Calculated properties

According to DFT-r2SCAN, intermetallic Ca₅Au₂Ga₂ (Cmce) has a σ_abs/V for a small spherical nanoparticle in water at λ = 400–700 nm of 38 μm²/μm³ and a σ_abs/V for a small spherical nanoparticle in water at λ = 700–1350 nm of 7.3 μm²/μm³.
According to DFT-r2SCAN, strontium copper silicide (SrCuSi) (P6̄m2) has an elastic stiffness constant C11 of 110 GPa, an elastic stiffness constant C12 of 62.1 GPa, an elastic stiffness constant C13 of 32.9 GPa, an elastic stiffness constant C33 of 98.0 GPa and an elastic stiffness constant C44 of 31.7 GPa.